Simulation summary

a-SiO2 with an OH site density of 4.1 sites/nm², tetraisopropoxohafnium adsorbed on a full inhibitor layer of acetic acid (bound by AcOH + OH* → C2H3O2* + H2O; 3.4 per nm²), A = 1.45 nm² per cell by optB88-vdW//r2SCAN+rVV10 (remark: not checked against measurements; one patch of a glass that a learned potential made; the slab has a lower form) -> molecular adsorption energy (negative if bound) -1.94 eV
wurtzite CoO(0001) with 5.7 bridging OH per nm² (a model of cobalt's native oxide), bis(ethylcyclopentadienyl)ruthenium adsorbed on a full inhibitor layer of butanethiol (bound by BuSH + OH* → C4H9S* + H2O; 5.7 per nm²), 1.40 nm² cell by rev-vdW-DF2//r2SCAN+rVV10 (remark: not checked against measurements; this method nearly closes the oxide's gap) -> molecular adsorption energy (negative if bound) -0.45 eV